Within harmonic transition-state theory on rev-vdW-DF2, the cleavage of adsorbed CCC into C2* and C* at the PtSi(011) surface terminated by Si atoms (Miller indices for b < a < c) (remark: this method missed its lab check on barriers; the surface itself rearranges; the barrier may be too low, as DFT didn't follow the whole path) is found to have a log₁₀ of the forward rate constant k$_f$ (s⁻¹) at 200 °C of -14.4, a log₁₀ of the forward rate constant k$_f$ (s⁻¹) at 300 °C of -9.5 and a log₁₀ of the forward rate constant k$_f$ (s⁻¹) at 400 °C of -6.0. Within PBEsol, interstitial oxygen at the commensurate interface between tetragonal-phase WSi$_2$(110) and silicon-terminated 3C-SiC(111) (one impurity atom per 0.71 nm², near-coincidence match of 4:9 surface cells, in-plane rotation 0.2°, misfit accommodated by straining SiC -1.7% and -2.5%) (remark: not checked against measurements; an idealized interface, with no sites tried inside the SiC) is found to have a minimum segregation energy over all sites, referenced to an interstitial site in bulk WSi$_2$ (negative = attractive) of -4.22 eV. Within r2SCAN, a S-on-O substitution in Ga1 In1 O4 Zn1 [R3m, no. 160] (3a site, nearest neighbours 1 Ga + 3 Zn, d$_{avg}$ = 1.98 Å) is found to have a QTAIM charge of the S atom with the defect in the +6 charge state of 2.60 e and a QTAIM charge of the S atom with the defect in the 0 charge state of -1.00 e. The band of the umbrella of SiH3 bonded to Ge (one mode per cell) at the reacting site after the step SiH4(g) → SiH3* + H* (at the two atoms of one dimer (bare Ge and bare Ge)) on Si(001)-(2×1):H surface (termination intact outside the sites involved) (cell area 2.4 nm²) was studied in PBEsol (remark: not checked against measurements; the product may have lower forms; rough, from few k-points), where its integrated IR absorption intensity per cell, summed over both in-plane polarisations equals 150 km/mol. the gas-phase dissociation ReO(OMe) → ReO + OCH3 was studied in ωB97M-V//ωB97X-D3(BJ) (remark: not checked against measurements; a ground state's spin is unsure; lacks the spin-orbit correction), where its energy required to break the bond at T = 0 K equals 4.63 eV. Within HSE06//r²SCAN+rVV10, initially bare wurtzite ZnO(10-10), after replacing 0.7 O per nm² by S (1.34 nm² cell) is found to have an E$_{vac}$(modified) − E$_{vac}$(unmodified), each relative to the potential deep in the slab of 0.13 eV. Within B3LYP-D4/C-PCM with no outer waters, [Fe(C$_5$H$_7$O$_2$)(OH)(H$_2$O)$_3$]⁺ dissolved in water (octahedral, sextet, ligand bound by 2 carbonyl O; ligand, in any protonation state: acetylacetonate) is found to have a highest ν$_{harm}$ of 3816 cm-1. the gas-phase reaction ZrCl3(OEt) → ZrCl3(OH) + C2H4 was studied in transition-state theory on PBE0-D3(BJ) (remark: not checked against measurements), where its log10(k∞/s⁻¹) at 200 °C equals -14.6, its log10(k∞/s⁻¹) at 300 °C equals -9.6 and its log10(k∞/s⁻¹) at 400 °C equals -6.1. H2 adsorbed on Ir(111) precovered with 23.3 B per nm² (1.03 nm² cell) was studied in r²SCAN+rVV10//rev-vdW-DF2 (remark: the same calculation in rev-vdW-DF2 missed its lab check on clean surfaces; the search may have missed a lower arrangement of the layer), where its adsorption energy ΔE$_{ads}$ (exothermic negative) equals -0.09 eV and its change in E$_{ads}$ with respect to the pristine surface (positive = less strongly bound) equals -0.03 eV. The reaction Hf(NMe2)4 → HfC8H24N4(H)* (in which the surface's O-H bond parts, with what it took from the surface in brackets; Hf(NMe2)4 = tetrakis(dimethylamido)hafnium) at a full inhibitor layer of methoxytrimethylsilane (bound by SiMe3(OMe) + H* → SiC3H9* + CH4O; 2.5 per nm²) on a-HfO$_2$ (6.7 OH/nm²) (1.19 nm² supercell, gas pressure 10 Pa) was studied in transition-state theory on HSE06-D3(BJ)//r²SCAN+rVV10 (remark: not checked against measurements; an unconfirmed saddle; one patch of a glass that a learned potential made; with estimated vibrations), where its Arrhenius parameter E$_a$ for the rate constant from the adsorbed state at 250 °C equals 0.35 eV, its log10 of the rate constant from the adsorbed state in s⁻¹ at 250 °C equals 7.8 and its lg(r$_f$ / s⁻¹) per site, reverse reaction excluded, T = 250 °C equals -1.6. The band of the N-H stretch of weakly hydrogen-bonded NH bonded to three Al (6 modes per cell) on AlN(10-10), with one F on each top Al and one H on each top N (cell area 0.9 nm²) was studied in r²SCAN+rVV10 (remark: rough for a hydrogen-bonded group), where its anharmonicity-corrected wavenumber (Morse model) equals 3200 cm-1. An O atom (bonded to 1 In and 2 Ga; 3.93 Å from the defect) at interstitial H (charge +1; as a hydroxyl; nearest metals Ga at 2.4 Å, Ga at 2.5 Å, In at 2.7 Å, Ga at 2.8 Å and Ga at 3.0 Å) in amorphous In-Ga-O with In:Ga = 1:5 was studied in LAK on r²SCAN geometries (remark: such values missed their lab check; a learned potential made the glass), where its electric quadrupole coupling constant C_Q of the O-17 nucleus equals 3.72 MHz. Within rev-vdW-DF2 on r²SCAN+rVV10 geometries, the reaction Si-C + H2 → Si-H + H-C of one molecule with one Si-C bond in a-SiBCN containing 8 at.% H (Si$_{28}$B$_{24}$N$_{54}$C$_8$H$_{10}$ cell) (attack on Si bonded to 2 N and 2 C, cleaving one typical 1.9 Å bond to C that carries 2 B and 2 Si, at 95°, 115° and 130° to that bond) (remark: barely checked against measurements; the glass is a bond-switching model; other bonds change too; this glass's gap and easiest reactions may be those of defects; probably about 0.2 eV too low, to judge by coupled cluster on molecules) is found to have a relative TS energy ΔE$_{TS}$ (w.r.t. the gas-phase reactant and guest-free glass) of 2.98 eV and a reaction barrier measured from the molecule's most stable state beside the bond of 0.92 eV. decomposition of adsorbed CCHC(CHC)CHC to adsorbed CCHCCHC and adsorbed CHC on the Ni(111) surface was studied in harmonic transition-state theory on r²SCAN+rVV10//rev-vdW-DF2 (remark: the same calculation in rev-vdW-DF2 missed its lab check on barriers), where its log₁₀ of the forward rate constant k$_f$ (s⁻¹) at 200 °C equals 1.6, its log₁₀ of the forward rate constant k$_f$ (s⁻¹) at 300 °C equals 3.8, its log₁₀ of the forward rate constant k$_f$ (s⁻¹) at 400 °C equals 5.2 and its log10(k$_{rev}$/s⁻¹) at 300 °C, per site at unit coverages equals 4.2. Within transition-state theory on rev-vdW-DF2//r²SCAN+rVV10, tricarbonyl(trimethylenemethane)ruthenium adsorbed on a full inhibitor layer of acetic acid (bound by AcOH → C2H3O2* + ½ H2; 5.6 per nm²), less one molecule per cell, on bare TiN(100) (1.78 nm² cell) (remark: not checked against measurements; with estimated vibrations) is found to have an Arrhenius E$_{des}$ for intact molecular desorption at 250 °C of 0.77 eV, a log10[k$_{des}$,mol (s⁻¹)] at 150 °C of 8.3, a log10[k$_{des}$,mol (s⁻¹)] at 250 °C of 10.1 and a log10[k$_{des}$,mol (s⁻¹)] at 350 °C of 11.3. Within r²SCAN+rVV10, a slab model of the monoclinic ZrO$_2$ (001) surface (P21/c, free-standing, 6 cation layers) (with 1 adsorbed HF per face in a 27 Å² surface unit cell) (remark: not checked against measurements) is found to have a mean cation q$_{Bader}$ (cation layer 1 from the surface, two-face average) of 2.67 e, a mean cation q$_{Bader}$ (cation layer 2 from the surface, two-face average) of 2.67 e and a mean cation q$_{Bader}$ (cation layer 3 from the surface, two-face average) of 2.67 e.